Simulation summary

When CoCu2In2 (P3m1) (at p = 16 GPa) is calculated with WC, the net spin moment is 0.0 Bohr magnetons per atom.
We ran MACE-MPA-0 (machine-learned potential) on AgOPr (P4/nmm) (remark: without LO-TO splitting) and found that its highest phonon wavenumber at q = 0 (without LO–TO splitting) is 446 cm⁻¹.
When ordered RbIBr0.5Cl0.5 (Cm) (shear strain of +3.38% between the [001] and [010] directions) is calculated with CHGNet 0.3.0 (machine-learned potential) (remark: doubtful: it relaxed to a cell whose proportions differ from the given one's by over 8%), the ΔE vs. the undeformed cell is 1.221 meV atom⁻¹ and the shearing stress is 0.263 GPa.
When CaKP (P-62m) is calculated with optB88-vdW, the average electron effective mass is 0.17 m₀.
We ran PBEsol on CaF6Pb (R-3) (remark: doubtful: it relaxed to a cell whose proportions differ from the given one's by over 8%; without LO-TO splitting) and found that its highest phonon wavenumber at q = 0 (without LO–TO splitting) is 546 cm⁻¹.
We ran SCAN+rVV10 on MoWO4Cl4 (Pm) (remark: doubtful) and found that its average electron effective mass is 1.10 m₀.
We ran PET-OMat-S (machine-learned potential) on L12 CrPt3 (Pm-3m) (ε_biax = +2.25% in the (110) plane, all other strains zero) (remark: without LO-TO splitting) and found that its highest phonon wavenumber at q = 0 (without LO–TO splitting) is 181 cm⁻¹.
We ran PBEsol on Mg2PtO4 (Pbam) and found that its ΔHf is -1.8 eV/atom.
We ran r²SCAN on Au3Hf2Rh (P4mm) (uniaxial [110] strain of +1%, laterally clamped) (remark: without LO-TO splitting) and found that its highest phonon wavenumber at q = 0 (without LO–TO splitting) is 166 cm⁻¹.
When AlCuHfNi (Imm2) is calculated with MACE-MPA-0 (machine-learned potential), the average volume per atom is 14 Å³/atom.
When As2In6N3P (P31m) (at p = 6 GPa) is calculated with HSE06, the average volume per atom is 20 Å³/atom.
We ran HSE06 on AlCuMg6 (Amm2) (remark: doubtful) and found that its density of states within about 0.2 eV of the Fermi energy is 0.289 states/eV per atom.
When MgPb4Se5 (R-3m) is calculated with r²SCAN, the lowest q = 0 optical phonon frequency ν_opt (minus sign if imaginary) is 31.27 cm⁻¹.
When GaHf2N (R3m) is calculated with HISS+SOC, the density of states within about 0.2 eV of the Fermi energy is 0.277 states/eV per atom and the Fermi-surface average of vF is 6.287 10⁵ m/s.
We ran LDA on CN3TaTi3 (P4mm) and found that its density of states within about 0.2 eV of the Fermi energy is 0.405 states/eV per atom.
We ran HSE06 on Ba2GeO4 (Fddd) and found that its theoretical bandgap is 5.3 eV.